Task: estimate the PBEsol result for Mg3Zn2O5 [R-3m] (-2% uniaxial strain along [1-100]).
Answer: average volume per atom 9.4 Å³/atom

Task: estimate the PBEsol result for Fe6CuSn4 [R-3m] (at 20 GPa).
Answer: average volume per atom 13.3 Å³/atom